Simulation summary

r²SCAN+SOC predicts that the SrCa<sub>2</sub>Zn<sub>2</sub>(100) surface (Cmmm) (t<sub>film</sub> = 4.4 Å) (remark: doubtful: it includes the strain energy of another functional's geometry) has a γ<sub>surf</sub> of 0.62 J m⁻². vdW-DF-cx gives the AgCu<sub>6</sub>(010) surface (Immm) (t<sub>film</sub> = 3.5 Å) (remark: doubtful: it includes the strain energy of another functional's geometry) a γ<sub>surf</sub> of 2.07 J m⁻². SCAN+rVV10 predicts that the (101) surface of LiBiF4 (I41/a) (14.3 Å film) (remark: doubtful: it includes the strain energy of another functional's geometry) has a γ<sub>surf</sub> of 0.73 J m⁻². r²SCAN+rVV10 gives the PdNiAuIn<sub>2</sub>(11-20) surface (P3m1) (t<sub>film</sub> = 6.5 Å) a γ<sub>surf</sub> of 1.28 J m⁻². MACE-MPA-0 (machine-learned potential) predicts that the B2 uranium antimonide(110) surface (t<sub>film</sub> = 7.8 Å) has a γ<sub>surf</sub> of 0.75 J m⁻². SevenNet-l3i5 (machine-learned potential) predicts that the magnesium hafnate(10-11) surface (R-3) (t<sub>film</sub> = 13.1 Å) has a γ<sub>surf</sub> of 1.39 J m⁻². SevenNet-l3i5 (machine-learned potential) gives the YPd<sub>7</sub>Si<sub>2</sub>(100) surface (I4/mmm) (t<sub>film</sub> = 4.0 Å) a γ<sub>surf</sub> of 1.27 J m⁻². SCAN+rVV10 gives the WCr<sub>2</sub>(001) surface (I4/mmm) (t<sub>film</sub> = 8.8 Å) (remark: doubtful: it includes the strain energy of another functional's geometry) a γ<sub>surf</sub> of 3.39 J m⁻². DFT (PBEsol) predicts that the PoGa<sub>2</sub>Se<sub>4</sub>(100) surface (I4/m) (t<sub>film</sub> = 3.8 Å) has a γ<sub>surf</sub> of 0.41 J m⁻². hybrid DFT (HSE06) predicts that the (100) surface of InGa2Sn (P4/nmm) (7.4 Å film) (remark: doubtful: it includes the strain energy of another functional's geometry) has a γ<sub>surf</sub> of 0.30 J m⁻². PET-OMAD-S (machine-learned potential) gives the Pd<sub>2</sub>In(001) surface (Pnma) (t<sub>film</sub> = 8.2 Å) a γ<sub>surf</sub> of 1.38 J m⁻². r²SCAN+SOC predicts that the Y<sub>2</sub>RuIn<sub>3</sub>(10-10) surface (P6<sub>3</sub>/mmc) (t<sub>film</sub> = 5.0 Å) (remark: doubtful: it includes the strain energy of another functional's geometry) has a γ<sub>surf</sub> of 1.06 J m⁻². HSE12 gives the HgSnBi<sub>2</sub>(11-20) surface (R-3m) (t<sub>film</sub> = 6.6 Å) (remark: doubtful: it includes the strain energy of another functional's geometry) a γ<sub>surf</sub> of 0.34 J m⁻². r²SCAN+SOC gives the TaSnSe<sub>2</sub>(11-20) surface (P-6m2) (t<sub>film</sub> = 10.2 Å) a γ<sub>surf</sub> of 0.82 J m⁻². hybrid DFT (HSE06) predicts that the Ca<sub>2</sub>Rh(100) surface (I4/mcm) (t<sub>film</sub> = 10.4 Å) (remark: doubtful: it includes the strain energy of another functional's geometry) has a γ<sub>surf</sub> of 0.48 J m⁻². PET-OMat-S (machine-learned potential) gives the (11-20) surface of BaYZn2Ge2 (P-3m1) (4.2 Å film) a γ<sub>surf</sub> of 0.80 J m⁻². Experimentally, Fe (phase not stated) has a mean surface energy of 1.95 J/m² (crystal-vapor). DFT (PBEsol) predicts that the A15 iron(001) surface (t<sub>film</sub> = 11.6 Å) has a γ<sub>surf</sub> of 2.86 J m⁻². DFT (PBEsol) gives the In<sub>4</sub>GaPSb<sub>4</sub>(010) surface (Cm) (t<sub>film</sub> = 6.7 Å) a γ<sub>surf</sub> of 0.50 J m⁻². DFT (PBEsol) predicts that the In<sub>4</sub>SbTe<sub>3</sub>(100) surface (I4/mmm) (t<sub>film</sub> = 12.3 Å) has a γ<sub>surf</sub> of 0.28 J m⁻². PET-OMAD-S (machine-learned potential) predicts that the L21 ScCu<sub>2</sub>Ga(110) surface (t<sub>film</sub> = 4.3 Å) has a γ<sub>surf</sub> of 1.37 J m⁻². r²SCAN+D4+SOC gives the LiAg<sub>3</sub>Cl<sub>4</sub>(100) surface (I-42m) (t<sub>film</sub> = 11.6 Å) (remark: doubtful: it includes the strain energy of another functional's geometry) a γ<sub>surf</sub> of 0.39 J m⁻². BEEF-vdW predicts that the Ir<sub>4</sub>CoAl<sub>5</sub>(101) surface (P4/mmm) (t<sub>film</sub> = 11.6 Å) (remark: doubtful: it includes the strain energy of another functional's geometry) has a γ<sub>surf</sub> of 2.86 J m⁻². HSEsol gives the RbZnI<sub>3</sub>(001) surface (C2/m) (t<sub>film</sub> = 11.7 Å) (remark: doubtful: it includes the strain energy of another functional's geometry) a γ<sub>surf</sub> of 0.04 J m⁻². DFT (LDA) gives the Sb<sub>3</sub>Te<sub>2</sub>(10-11) surface (R-3m) (t<sub>film</sub> = 10.9 Å) (remark: doubtful: it includes the strain energy of another functional's geometry) a γ<sub>surf</sub> of 0.47 J m⁻².